First-principles data

V₅MoRh₂ (space group Amm2) by r2SCAN => elastic constant (C44) 79.9 GPa, elastic constant (C55) 111 GPa, elastic constant (C66) 79.9 GPa
CoFeV4O12 (space group P1) by r²SCAN+U => formation energy -2.2 eV per atom
BaS2 (space group Immm) by r²SCAN+rVV10 => field gradient Vzz (Ba) 6.23 ×10²¹ V/m², field gradient's asymmetry (Ba) 0.22, quadrupole coupling size (Ba) 35.6 MHz, highest NQR line (Ba) 17.9 MHz, field gradient Vzz (S) 27.5 ×10²¹ V/m², field gradient's asymmetry (S) 0.07
Sr₃Cu₆Ga₅ (space group Immm) by r2SCAN => electrons per atom (filled shells, Cu 3d) 9.7, band centre from the Fermi level (filled shells, Cu 3d) -3.24 eV, electrons per atom (filled shells, Ga 4s) 1.5, band centre from the Fermi level (filled shells, Ga 4s) -6.16 eV, electrons per atom (filled shells, Ga 4p) 2.7, band centre from the Fermi level (filled shells, Ga 4p) -2.38 eV
MgZr₂ (space group R3̄m) by r2SCAN => interband ε2 (3 eV) 15, interband ε2 (5 eV) 6.6
Ba2SrYO4 (space group P2/m) by r2SCAN => reflectance (450 nm) 4 %, reflectance (550 nm) 7 %, reflectance (633 nm) 30 %, reflectance (650 nm) 33 %
CaMg₃Pd₄ (space group P4/mmm) by r2SCAN => reflectance (450 nm) 58 %, reflectance (550 nm) 62 %, reflectance (633 nm) 64 %, reflectance (650 nm) 65 %
MgNi (space group P63/mmc) by r2SCAN => colour CIELAB (L*) 81, colour CIELAB (a*) 3, colour CIELAB (b*) 16, colour CIELAB (C*) 16
WMnFeGa (space group F-43m) by r2SCAN => bulk modulus 170 GPa
KEuP₃O₉ (space group P6̄c2) by r2SCAN => electrons per atom (filled shells, K 3p) 6.0, band centre from the valence band top (filled shells, K 3p) -15.98 eV, electrons per atom (filled shells, Eu 5d) 0.7, band centre from the valence band top (filled shells, Eu 5d) -8.24 eV, electrons per atom (filled shells, Eu 4f) 7.0, band centre from the valence band top (filled shells, Eu 4f) -0.07 eV
Mg14FeCrO16 (space group Pmmm) by r²SCAN+U => formation energy -2.8 eV per atom
MgPdAu2 (space group I-4m2) by r2SCAN => volume 17 Å³ per atom